First-principles data

Compound & Space group & Functional & Result \\
\hline
Zr$_{2}$PdIn & P4/mmm & DFT-r2SCAN & Zr 4d PDOS at E$_{F}$ (states/eV/Zr atom) 1.05; Pd 4d PDOS at E$_{F}$ (states/eV/Pd atom) 0.29; In 5s PDOS at E$_{F}$ (states/eV/In atom) 0.015; In 5p PDOS at E$_{F}$ (states/eV/In atom) 0.14 \\
HgIn$_{4}$I$_{2}$Br$_{2}$ & C2/m & r2SCAN+rVV10 & density of states effective mass for electrons 1.4 m₀; effective density of states in the conduction band at 300 K 4.1e+19 cm⁻³; energy separation to the next conduction band 0.55 eV; m$_{h}$ 0.23 m₀; DOS effective mass m*$_{DOS}$ (holes) 0.57 m₀; effective density of states in the valence band at 300 K 1.1e+19 cm⁻³ \\